{"compound": "alpha-SrSiO3", "system": "point defect In_Sr (site 2 of 2), 1 in 6", "method": "r2SCAN meta-GGA", "energy of substitution [eV]": 5.80}
{"compound": "GeAl2O4", "space_group": "Ama2", "method": "HSE06 hybrid DFT", "a-axis lattice constant [Å]": 8.119, "b [Å]": 9.604, "lattice constant c [Å]": 4.971}